Task: estimate the PBEsol result for the (010) facet of Gd₂B₃C₂ (No. 65) (6.8 Å film).
Answer: net magnetization 2.02 μB per atom

Task: estimate the vdW-DF-cx result for a (001)-cut slab of Rh₂Ni₃ (about 13 Å thick ({110} on the underlying cubic axes), with Cu for the outermost Ni).
Answer: net magnetization 0.16 μB per atom

Q: What does HSE06 give for the (10-10) surface of MnSn (P6/mmm) (16.9 Å film)?
A: The net magnetization is 1.90 μB per atom.

Q: What does HSE06 give for NdCoSb₂ (No. 129)?
A: The net magnetization is 1.34 μB per atom.